A V_O⁰ center in tetragonal Sr₅Cu₂O₈ (space group I4/mmm) (45-atom cell, from the pure elements) was studied in r2SCAN meta-GGA, where its formation energy equals 2.71 eV.
the (0 0 1) orthorhombic LaAuZn₂ surface (space group Cmcm) (13.5 Å film) was studied in r2SCAN+D3(BJ)-ATM (remark: doubtful: it includes the strain energy of another functional's geometry), where its surface energy equals 1.26 J/m2.
A Hᵢ⁰ center in tetragonal YMnPt₆ (space group P4/mmm) (32-atom cell, from the pure elements) was studied in SevenNet-0 (machine-learned potential), where its formation energy equals 0.32 eV.
The (11-20) surface of HgZn2S3 (space group P3m1) (7.8 Å film) was studied in HSE06 hybrid DFT, where its mean distance to the nearest neighbour equals 2.325 Å, its distance between the film's outermost nuclei equals 6.694 Å and its shortest distance between two atoms equals 2.264 Å.
CsC (space group Pnma) was studied in PET-MAD-S 1.6+D3(BJ) (machine-learned potential), where its formation energy equals 0.13 eV/atom.
Within r2SCAN meta-GGA, rhombohedral AgBC₄PN₃ (space group R3m) is found to have a formation energy of 0.39 eV/atom.
An ultrathin sheet of AsP was studied in HSE06 hybrid DFT (remark: doubtful), where its electron affinity equals 4.02 eV.
A Ta_Mo center in cubic MoNi₇ (space group Fm-3m) (1 in 4) was studied in HSE06 hybrid DFT, where its density of states within about 0.4 eV of the Fermi level equals 0.369 states/eV per atom, its spin polarisation near the Fermi level equals 41.44 %, its net spin moment of the cell equals 19.94 μB and its largest spin moment on one atom equals 1.250 μB.
Within DFT-LDA, an ultrathin sheet of monoclinic HfZrSSe₃ (space group Cm) (1 layer) is found to have an ionization potential of 5.91 eV.
Within HSE06 hybrid DFT, the (100) surface of CsCuSe (space group Cmcm) (5.4 Å film) is found to have a calculated band gap of 2.21 eV.
the (10-11) D019 WIr₃ surface (9.7 Å film) was studied in HSE06 hybrid DFT (remark: doubtful: it includes the strain energy of another functional's geometry), where its surface energy equals 3.65 J/m2.
tetragonal Y₃Pd₂Mg (space group P4/mmm) was studied in SevenNet-l3i5 (machine-learned potential), where its bulk modulus equals 61 GPa.